r2SCAN+rVV10 gives parallel bilayer WSi2N4, AbBcBbA BcCaCcB → AbBcBbA CaAbAaC sliding (at 4 GPa vertical pressure, sites listed from the bottom up, capitals for anions) (remark: not checked against measurements) a formation energy of a shear domain wall within the FK model of 2.420 eV/nm, a tensile-type domain boundary energy (Frenkel-Kontorova) of 4.034 eV/nm and a Frenkel–Kontorova soliton width for a tensile wall of 8.52 nm.

r2SCAN+rVV10 gives an antiparallel bilayer of CdI2-type PbBr2 sliding from AbC AcB to AbC BaC stacking (sites lettered from the bottom, anions in capitals) (remark: not checked against measurements) a formation energy of a shear domain wall within the FK model of 0.371 eV/nm, a tensile-type domain boundary energy (Frenkel-Kontorova) of 0.601 eV/nm and a Frenkel–Kontorova soliton width for a tensile wall of 3.58 nm.

LDA predicts that a parallel bilayer of GaS sliding from AbbA BccB to AbbA CaaC stacking (under a vertical pressure of 1 GPa, sites lettered from the bottom, anions in capitals) (remark: not checked against measurements) has a formation energy of a shear domain wall within the FK model of 0.919 eV/nm, a tensile-type domain boundary energy (Frenkel-Kontorova) of 1.491 eV/nm and a Frenkel–Kontorova soliton width for a tensile wall of 5.48 nm.

LDA gives a bilayer of ZrSSe (Se-Zr-S from the bottom) on ZrSSe (S-Zr-Se from the bottom) sliding from AbC AcB to AbC BaC stacking (stacking listed bottom to top, anions in uppercase) (remark: not checked against measurements) a formation energy of a shear domain wall within the FK model of 0.676 eV/nm, a tensile-type domain boundary energy (Frenkel-Kontorova) of 1.069 eV/nm and a Frenkel–Kontorova soliton width for a tensile wall of 6.53 nm.

rev-vdW-DF2 gives a bilayer of HfSSe (Se-Hf-S from the bottom) on HfSSe (S-Hf-Se from the bottom) sliding from AbC AcB to AbC BaC stacking (stacking listed bottom to top, anions in uppercase) (remark: not checked against measurements; sensitive to the choice of valence shells) a formation energy of a shear domain wall within the FK model of 0.672 eV/nm, a tensile-type domain boundary energy (Frenkel-Kontorova) of 1.057 eV/nm and a Frenkel–Kontorova soliton width for a tensile wall of 6.87 nm.

optB86b-vdW gives a bilayer of GaSe-type GaInS2 (S-In-Ga-S from the bottom) on GaSe-type GaInS2 (S-Ga-In-S from the bottom) sliding from AbbA BccB to AbbA CaaC stacking (stacking listed bottom to top, anions in uppercase) (remark: not checked against measurements) a formation energy of a shear domain wall within the FK model of 0.645 eV/nm, a tensile-type domain boundary energy (Frenkel-Kontorova) of 1.061 eV/nm and a Frenkel–Kontorova soliton width for a tensile wall of 6.34 nm.

rev-vdW-DF2 predicts that parallel bilayer MoSi2N4, AbBcBbA BcCaCcB → AbBcBbA CaAbAaC sliding (under +2% biaxial strain, stacking listed bottom to top, anions in uppercase) (remark: not checked against measurements) has a formation energy of a shear domain wall within the FK model of 1.585 eV/nm, a tensile-type domain boundary energy (Frenkel-Kontorova) of 2.594 eV/nm and a Frenkel–Kontorova soliton width for a tensile wall of 11.08 nm.

LDA predicts that WSSe (S-W-Se upward) sliding atop WSSe (Se-W-S upward) from AbA BcB to AbA CaC stacking (under +2% biaxial strain, stacking listed bottom to top, anions in uppercase) (remark: not checked against measurements) has a formation energy of a shear domain wall within the FK model of 1.061 eV/nm, a tensile-type domain boundary energy (Frenkel-Kontorova) of 1.673 eV/nm and a Frenkel–Kontorova soliton width for a tensile wall of 5.57 nm.

r2SCAN+rVV10 predicts that a pair of identically oriented GaSe monolayers undergoing interlayer slip from AbbA BccB to AbbA CaaC stacking (under +4% biaxial strain, stacking listed bottom to top, anions in uppercase) (remark: not checked against measurements) has a formation energy of a shear domain wall within the FK model of 0.692 eV/nm, a tensile-type domain boundary energy (Frenkel-Kontorova) of 1.079 eV/nm and a Frenkel–Kontorova soliton width for a tensile wall of 6.00 nm.

optB86b-vdW gives a bilayer of BiTeBr (Br-Bi-Te from the bottom) on BiTeBr (Te-Bi-Br from the bottom) sliding from AbC AcB to AbC BaC stacking (sites lettered from the bottom, anions in capitals) (remark: not checked against measurements; sensitive to the choice of valence shells) a formation energy of a shear domain wall within the FK model of 0.481 eV/nm, a tensile-type domain boundary energy (Frenkel-Kontorova) of 0.795 eV/nm and a Frenkel–Kontorova soliton width for a tensile wall of 4.77 nm.

rev-vdW-DF2 gives MoSSe (Se-Mo-S upward) sliding atop MoSSe (S-Mo-Se upward) from AbA BcB to AbA CaC stacking (under -2% biaxial strain, stacking listed bottom to top, anions in uppercase) (remark: not checked against measurements; sensitive to the choice of valence shells) a formation energy of a shear domain wall within the FK model of 0.920 eV/nm, a tensile-type domain boundary energy (Frenkel-Kontorova) of 1.468 eV/nm and a Frenkel–Kontorova soliton width for a tensile wall of 6.96 nm.

r2SCAN+rVV10 predicts that an antiparallel bilayer of CdI2 sliding from AbC AcB to AbC BaC stacking (sites lettered from the bottom, anions in capitals) (remark: not checked against measurements) has a formation energy of a shear domain wall within the FK model of 0.415 eV/nm, a tensile-type domain boundary energy (Frenkel-Kontorova) of 0.721 eV/nm and a Frenkel–Kontorova soliton width for a tensile wall of 5.26 nm.